Pb₂FeTaO₆ (P4/mmm, tetragonal) (under +5.4% shear between [110] and [001]) was studied in LDA (remark: not the ground state), where its net magnetic moment equals 0.3 μB per atom.
Within r2SCAN, NiCO3 (R-3c) (+2% uniaxial strain along [11-20], other dimensions held) is found to have a net magnetic moment of 0.0 μB per atom.
Experiment gives ZrCo2Sn (Fm-3m) a saturation moment per atom of 0.453 μB (Heusler). Within PBEsol, Heusler ZrCo2Sn (Fm-3m) is found to have a net magnetic moment of 0.5 μB per atom.
Within PBE, Mg₃Cu₂O₅ (R3̄m, rhombohedral) is found to have a net magnetic moment of 0.2 μB per atom.